Simulation summary

Calculations on B1 magnesium oxide ([001]–[110] shear strain: +4.5%) with rigid-ion Morse (force field) yield an energy relative to the unstrained cell of 6.333 meV/atom and a shear stress of 4.735 GPa.
With PBEsol, we obtain for YTaSe4 (space group No. 13) a theoretical smallest direct gap of 0.667 eV.